Crystal & Case & Method & Remark & Barrier height from the adsorbed reactant to the transition state [eV] \\
\hline
reaction MoCl* → Mo* + Cl* on Si-terminated tetragonal MoSi2(112) precovered with 7.3 Si per nm² & 1.24 nm² cell & RPBE//rev-vdW-DF2 & the surface itself rearranges; the layer rearranges into a higher form than its reference, and a lower one may exist; the saddle has no imaginary mode on a rigid slab; the search may have missed a lower arrangement of the layer & 0.37 \\
the reaction Mo(CH3)Cl2* → Mo(CH3)Cl* + Cl* on Mo(110) & - & RPBE//rev-vdW-DF2 & the top lies below the separated reactants or products & -0.03 \\
the reaction Ru(acac)2* → Ru(CH3C(O)CHC(CH2)O)(acac)* + H* on Ru(0001) & acac: acetylacetonate & r2SCAN+rVV10//rev-vdW-DF2 & the same calculation in rev-vdW-DF2 missed its lab check & 0.16 \\
cyclo[C(CH3)(NCH3)N(CH3)SiH]* → SiHC(CH3)(NCH3)2* on Ir(111) & - & r2SCAN+rVV10//rev-vdW-DF2 & the same calculation in rev-vdW-DF2 missed its lab check; a bond is so stretched that an adsorbate may be little more than its pieces; only an estimate, as no saddle converged; a reactant or product has no intact minimum; further bonds break past the saddle & 1.10 \\